Calculated properties

Calculations on GeLiZr in P4/nmm with r²SCAN+D4 yield a total magnetic moment per atom of 0.00 μ_B/atom.

With r²SCAN+rVV10, we obtain for Ag<sub>3</sub>CaGe in P4/nmm a total magnetic moment per atom of 0.00 μ_B/atom.

Calculations on Pt (platinum) in Im-3 with r2SCAN yield a total magnetic moment per atom of 0.00 μ_B/atom.

With HSE06+D3, we obtain for As<sub>4</sub>S<sub>3</sub> (tetraarsenic trisulfide) in Pnma a total magnetic moment per atom of 0.00 μ_B/atom.

With r2SCAN, we obtain for Ca<sub>10</sub>O<sub>25</sub>V<sub>6</sub> in P-6 a total magnetic moment per atom of 0.00 μ_B/atom.

With r²SCAN+rVV10, we obtain for As<sub>4</sub>Ga<sub>4</sub>HgS in R3m a total magnetic moment per atom of 0.00 μ_B/atom.

With HSE06, we obtain for Al<sub>3</sub>Ba<sub>3</sub>NbO<sub>14</sub>Si<sub>2</sub> in P321 a total magnetic moment per atom of 0.00 μ_B/atom.

With r2SCAN, we obtain for K<sub>4</sub>O<sub>21</sub>Te<sub>2</sub>U<sub>5</sub> in P-1 a total magnetic moment per atom of 0.00 μ_B/atom.

Calculations on Na3VO4 in Pmn21 with r2SCAN yield a total magnetic moment per atom of 0.00 μ_B/atom.

With r2SCAN, we obtain for antiperovskite Ce3AlN in Pm-3m (remark: the magnetic order is undecided) a total magnetic moment per atom of 0.00 μ_B/atom.

Calculations on Pd<sub>4</sub>Th in Imma with r2SCAN yield a total magnetic moment per atom of 0.00 μ_B/atom.

With r²SCAN+U, we obtain for BaCu<sub>2</sub>O<sub>4</sub> in I4<sub>1</sub>/a a total magnetic moment per atom of 0.00 μ_B/atom.

Calculations on Ag<sub>2</sub>Mg<sub>9</sub>Na in I4<sub>1</sub>/amd with r2SCAN yield a total magnetic moment per atom of 0.00 μ_B/atom.

With r2SCAN, we obtain for Nb<sub>2</sub>C (diniobium carbide) in Pbcn a total magnetic moment per atom of 0.00 μ_B/atom.

With r2SCAN, we obtain for Al<sub>3</sub>Ca<sub>3</sub>O<sub>14</sub>SbSi<sub>2</sub> in P321 a total magnetic moment per atom of 0.00 μ_B/atom.

With r²SCAN+rVV10, we obtain for Ag2ZnSnS4 in I-42m a total magnetic moment per atom of 0.00 μ_B/atom.